{"formula": "orthorhombic magnesium tetraboride", "sg": "Pnma, orthorhombic", "case": "Ta_Mg, 1 in 8", "xc": "r²SCAN", "substitutional energy [eV]": 2.79}